Simulation summary

a hydrogen-like model (on r²SCAN+rVV10's band mass) run on barium strontium carbide BaSrC3 [No. 11], N dopant on a C site (remark: a hydrogen-like estimate) finished: deepest defect transition level, from the nearer of the VBM and CBM = 0.03 eV, dopant donor level below the CBM = 0.03 eV
r²SCAN+rVV10 run on CsThCuPo3 [No. 63] finished: heat of formation = -0.91 eV atom⁻¹
r2SCAN run on Ag12Cu4SbBr15 [No. 42], (010) face (remark: perhaps lowered by a distortion) finished: surface energy per unit area = 0.04 J/m^2
G₀W₀@r²SCAN (with r²SCAN's spin-orbit coupling added) run on Sr2CdS3 [Pnma] finished: theoretical minimum direct band gap (G0W0+SOC) = 3.87 eV, theoretical difference between the direct and fundamental band gaps (G0W0+SOC) = 0.00 eV